First-principles data

We ran transition-state theory on RPBE-D3(0) on r²SCAN+rVV10 geometries on one Br atom on free-standing graphene with a divacancy whose 4 rim atoms are replaced by N (remark: not checked against measurements; the atom probably desorbs more easily than it passes; rough, by a factor of ten or more; no tunnelling) and found that its log10 of the rate of crossing the barrier through the sheet in s⁻¹ (from where it lands, 25 °C) is -49.7 and its log10 of the rate of crossing the barrier through the sheet in s⁻¹ (from where it lands, 400 °C) is -15.8. We ran transition-state theory on r²SCAN+rVV10 on atomic sulfur (one atom) on free-standing perfect graphene (remark: not checked against measurements; bonds of the sheet break open; the atom probably desorbs more easily than it passes; rough, by a factor of ten or more; no tunnelling) and found that its log10 of the rate of crossing the barrier through the sheet in s⁻¹ (from where it lands, 25 °C) is -150.0, its log10 of the prefactor for crossing the barrier through the sheet in s⁻¹ (from where it lands, 25 °C) is 11.9, its log10 of the rate of crossing the barrier through the sheet in s⁻¹ (from where it lands, 400 °C) is -59.6 and its log10 of the prefactor for crossing the barrier through the sheet in s⁻¹ (from where it lands, 400 °C) is 12.1. We ran transition-state theory on HSE06-D3(BJ) on r²SCAN+rVV10 geometries on a single H₂O molecule on free-standing monolayer hexagonal BN with a four-atom nanopore centred on a missing N, rimmed by 6 atoms each with one H (remark: not checked against measurements; rough, by a factor of ten or more; no tunnelling) and found that its log10 of the rate of crossing the barrier through the sheet in s⁻¹ (per opening, from the gas at 1 bar, 25 °C) is -6.9 and its log10 of the rate of crossing the barrier through the sheet in s⁻¹ (per opening, from the gas at 1 bar, 400 °C) is -0.5. When one F atom on free-standing graphene with a divacancy rebuilt as three pentagons and three heptagons is calculated with transition-state theory on rev-vdW-DF2 on r²SCAN+rVV10 geometries (remark: not checked against measurements; bonds of the sheet break open; the atom probably desorbs more easily than it passes; rough, by a factor of ten or more; no tunnelling), the log10 of the rate of crossing the barrier through the sheet in s⁻¹ (from where it lands, 25 °C) is -63.6 and the log10 of the rate of crossing the barrier through the sheet in s⁻¹ (from where it lands, 400 °C) is -21.3. When one H2 molecule on free-standing graphene with a divacancy whose 4 rim atoms each carry one H is calculated with transition-state theory on RPBE-D3(0) on r²SCAN+rVV10 geometries (remark: not checked against measurements; rough, by a factor of ten or more; no tunnelling), the log10 of the rate of crossing the barrier through the sheet in s⁻¹ (per opening, from the gas at 1 bar, 25 °C) is -34.1 and the log10 of the rate of crossing the barrier through the sheet in s⁻¹ (per opening, from the gas at 1 bar, 400 °C) is -11.2. When one N guest atom on free-standing monolayer 1H-MoS₂ with a top-and-bottom pair of V_S (closest possible) is calculated with transition-state theory on RPBE-D3(0) on r²SCAN+rVV10 geometries (remark: not checked against measurements; bonds of the sheet break open; only between two bound sites, not for getting free; leaving the opening costs more; rough, by a factor of ten or more; no tunnelling), the log10 of the rate of crossing the barrier through the sheet in s⁻¹ (from where it lands, 25 °C) is 7.9 and the log10 of the rate of crossing the barrier through the sheet in s⁻¹ (from where it lands, 400 °C) is 10.8. We ran transition-state theory on RPBE-D3(0) on r²SCAN+rVV10 geometries on one Si atom on free-standing graphene with a divacancy rebuilt as three pentagons and three heptagons (remark: not checked against measurements; bonds of the sheet break open; rough, by a factor of ten or more; no tunnelling) and found that its log10 of the rate of crossing the barrier through the sheet in s⁻¹ (from where it lands, 25 °C) is -40.5 and its log10 of the rate of crossing the barrier through the sheet in s⁻¹ (from where it lands, 400 °C) is -11.0. When a single F atom on a freestanding 1H-WS₂ monolayer with one S vacancy in the top surface is calculated with transition-state theory on RPBE-D3(0) on r²SCAN+rVV10 geometries (remark: not checked against measurements; bonds of the sheet break open; the atom probably desorbs more easily than it passes; rough, by a factor of ten or more; no tunnelling), the log10 of the rate of crossing the barrier through the sheet in s⁻¹ (from where it lands from above, 25 °C) is -89.7 and the log10 of the rate of crossing the barrier through the sheet in s⁻¹ (from where it lands from above, 400 °C) is -32.7.